Simulation summary

Crystal  Space group  System  Method  Remark  EA [eV]
CsHgBrI2  P21/m  (010) surface, 10.1 Å film  DFT (LDA)  -  4.1
monoclinic Sr2Ag2ZrS5 (0 1 0) surface  C2/m, No. 12  7.7 Å film  hybrid DFT (HSE06)  -  3.1
RhGaSe3  -  neutral Rh vacancy in a sheet, 20-atom cell  hybrid DFT (HSE06)  doubtful: the run may have ended in a false, metastable or unconverged electronic or spin state  5.6
In2Ga2S3Se  Cm  sheet, 2 layers  PBEsol+D3+SOC  doubtful  4.6
monoclinic InGa3Al2As6 (1 0 0) surface  C2, No. 5  6.1 Å film  hybrid DFT (HSE06)  -  4.7
monoclinic In2GaAlSe6 (0 0 1) surface  C2/c, No. 15  7.9 Å film  HISS  -  4.1
orthorhombic Cr2Se2ClI  Pmm2, No. 25  two-dimensional (2D) nanosheet, 1 layer  DFT (LDA)  doubtful  6.2
monoclinic HfTeSe4  C2/m, No. 12  two-dimensional (2D) nanosheet, 2 layers  TASK  -  4.2
Cs2MoOBr5  I4mm  (100) surface, 11.2 Å film  DFT (r2SCAN)  -  4.7
rhombohedral LaAuS2 (10-10) surface  R-3m, No. 166  7.7 Å film  BEEF-vdW  -  4.6
tetragonal BaCdBiF (1 0 0) surface  P4/nmm, No. 129  9.3 Å film  DFT (PBEsol)  -  2.5
cubic Cs2RbFeF6 (1 1 0) surface  Fm-3m, No. 225  9.7 Å film  HISS  -  2.2
orthorhombic CoGeTe (0 0 1) surface  Pbca, No. 61  16.5 Å film  hybrid DFT (HSE06)  -  4.5
tetragonal Cs2MnF2Cl4 (1 0 0) surface  I4/mmm, No. 139  6.9 Å film  DFT (PBEsol)  -  5.0
trigonal Ba2CdZnO2S2 (11-20) surface  P3m1, No. 156  4.1 Å film  HISS  -  1.4
SnZnTe2  -  neutral Te vacancy (next to 3 Sn) in a sheet, 36-atom cell  hybrid DFT (HSE06)  doubtful  5.0
tsumgallite (HGaO2)  -  (0 1 0) surface plane, 4.5 Å film  DFT (PBEsol)  -  5.7
monoclinic Cd3Zn3S4Se2 (1 0 0) surface  C2, No. 5  18.1 Å film  EV93  -  3.5
tetragonal AcZnPO (1 0 0) surface  P4/nmm, No. 129  10.2 Å film  mBEEF  -  2.6
tetragonal Zn2SnGeAs4 (1 0 0) surface  I-4, No. 82  5.7 Å film  BEEF-vdW  -  4.9
monoclinic RbAuSeS2 (1 0 0) surface  C2/c, No. 15  12.1 Å film  DFT (r2SCAN)  -  3.2
In2Sb2Se3Te3  C2/m  sheet, 2 layers  HSE06+D3(BJ)  -  4.7
Sc4GeO8  C2/m  (100) surface, 10.1 Å film  DFT (r2SCAN)  -  4.2
wolframite-type NiWO4 (0 1 0) surface  -  16.9 Å film  vdW-DF  not the ground state  6.9
monoclinic SnPt2S2Se4  C2/m, No. 12  two-dimensional (2D) nanosheet, 2 layers  DFT (r2SCAN)  -  4.7
tetragonal Ga2PBi (1 1 0) surface  I-42d, No. 122  8.3 Å film  hybrid DFT (HSE06)  -  3.6
Pt2SSe3  -  sheet  HISS+SOC  -  4.2
monoclinic Tl3SeF (0 1 0) surface  P21/m, No. 11  8.5 Å film  hybrid DFT (HSE06)  -  2.4
monoclinic Sr2ZnO3 (0 0 1) surface  C2/c, No. 15  5.9 Å film  HSE12s  -  2.1
trigonal Rb2LiRhBr6 (10-10) surface  P-3m1, No. 164  6.3 Å film  DFT (r2SCAN)  -  3.7
rhombohedral CdHg3Se2Te2 (11-20) surface  R3m, No. 160  11.2 Å film  DFT (r2SCAN)  -  4.6
monoclinic BeZn3SeTe3 (0 1 0) surface  Cm, No. 8  4.1 Å film  vdW-DF3-opt1  -  3.1